First-principles data

Compound, Case, Theory, Remark, 0 K thermochemical limit for the reaction [eV]
"dissociative (e,2e) ionization of gas-phase Hf(NCO)2 to NCO⁺ and neutral Hf(NCO)", -, B2GP-PLYP-D3(BJ)//ωB97X-D3(BJ), not checked against measurements, 17.27
"dissociative electron ionisation of an isolated PH(NH2) molecule into P(NH2)⁺, atomic hydrogen and 2 outgoing electrons", -, PBE0-D3(BJ)//ωB97X-D3(BJ), not checked against measurements; a structure keeps a stray imaginary mode, 10.73
gas-phase dissociative ionization e⁻ + SiMe3Br → SiMe2Br⁺ + CH3 + 2 e⁻, -, B2GP-PLYP-D3(BJ)//ωB97X-D3(BJ), not checked against measurements, 10.48
gas-phase dissociative ionization e⁻ + Ru(chd)(CO)3 → Ru(chd)(CO)2 + CO⁺ + 2 e⁻, "chd: 1,3-cyclohexadiene", r2SCAN-D4//ωB97X-D3(BJ), not checked against measurements, 15.70
IrI⁻ + CO⁺ ion-pair channel of gas-phase IrI(CO) under electron impact, -, CCSD(T)//ωB97X-D3(BJ), not checked against measurements; a ground state's spin is unsure, 14.30
"dissociative electron ionisation of an isolated Rh(O)H molecule into RhO⁺, atomic hydrogen and 2 outgoing electrons", -, ωB97M-V//ωB97X-D3(BJ), not checked against measurements, 11.05
CF3O⁻ + CH3⁺ ion-pair channel of gas-phase CF3OCH3 under electron impact, parent molecule: methyl trifluoromethyl ether, B2GP-PLYP-D3(BJ)//ωB97X-D3(BJ), not checked against measurements, 9.32
the gas-phase dissociative ionization e⁻ + BiMe3 → BiMe2 + CH3⁺ + 2 e⁻, -, ωB97M-V//ωB97X-D3(BJ), not checked against measurements, 11.91
gas-phase dissociative electron attachment e⁻ + SnPhCl3 → SnPhCl2⁻ + Cl, -, B2GP-PLYP-D3(BJ)//ωB97X-D3(BJ), not checked against measurements, 0.38
F⁻ production by DEA to gas-phase ReO2F3 with ReO2F2 as the neutral fragment, -, ωB97M-V//ωB97X-D3(BJ), not checked against measurements, 0.65
gas-phase ion-pair formation e⁻ + Mo(EtCp)2H2 → Mo(EtCp)H2⁺ (rearranged) + EtCp⁻ + e⁻, -, PBE0-D3(BJ)//ωB97X-D3(BJ), not checked against measurements, 9.63
gas-phase ion-pair formation e⁻ + ZrCp(NMe2) → Zr(NMe2)⁺ (rearranged) + Cp⁻ + e⁻, -, ωB97M-V//ωB97X-D3(BJ), not checked against measurements, 8.33